With rev-vdW-DF2, we obtain for CH3CH(CH3)OH* → CH3CH(CH2)OH* + H* on ethylbenzene-precovered Ru(0001) (1.3 molecules/nm²) (1.59 nm² cell, PhEt: ethylbenzene) (remark: this method missed its lab check on clean surfaces' barriers) a forward barrier Ea,fwd, referenced to the adsorbed reactant of 0.72 eV.
Calculations on the reaction Al(N(CH3)2)3* → Al(N(CH3)2)2* + N(CH3)2* on Al/Ni-terminated NiAl(110) precovered with 4.3 N(CH3)2 per nm² (1.64 nm² cell) with r²SCAN+rVV10//rev-vdW-DF2 (remark: the same calculation in rev-vdW-DF2 missed its lab check on clean surfaces' barriers; the barrier may be far too high, as the path may not begin at the reactant's lowest pose; the saddle has no imaginary mode on a rigid slab; the layer rearranges into a higher form than its reference, and a lower one may exist; the search may have missed a lower arrangement of the layer) yield a forward barrier Ea,fwd, referenced to the adsorbed reactant of 2.20 eV and a transition-state energy relative to the gas-phase reactant of 1.49 eV.
With optB88-vdW//rev-vdW-DF2, we obtain for the reaction Rh(cod)(Cp)* → Rh(cyclo[CCHCHCHCH])(cod)* + H* on Rh(111) precovered with 7.6 O per nm² (1.57 nm² cell, cod: 1,5-cyclooctadiene) (remark: the same calculation in rev-vdW-DF2 missed its lab check on clean surfaces' barriers; the layer rearranges into a higher form than its reference, and a lower one may exist; the layer has a lower arrangement that the search missed; the search may have missed a lower arrangement of the layer) a forward barrier Ea,fwd, referenced to the adsorbed reactant of 0.64 eV.
Calculations on the reaction Ir(hfac)(CO)* → Ir(hfac)* + CO* on Ir(100) (hfac: hexafluoroacetylacetonate) with optB88-vdW//rev-vdW-DF2 (remark: the same calculation in rev-vdW-DF2 missed its lab check; a bond is so stretched that an adsorbate may be little more than its pieces; the barrier may be far too high, as the path may not begin at the reactant's lowest pose) yield a forward barrier Ea,fwd, referenced to the adsorbed reactant of 0.38 eV.
With optB88-vdW//rev-vdW-DF2, we obtain for the reaction SiH4* → SiH3* + H* on Si-terminated tetragonal MoSi2(112) precovered with 6.5 I per nm² (1.24 nm² cell) (remark: the same calculation in rev-vdW-DF2 missed its lab check on clean surfaces' barriers; the surface itself rearranges; the layer has a lower arrangement that the search missed) a forward barrier Ea,fwd, referenced to the adsorbed reactant of 1.39 eV.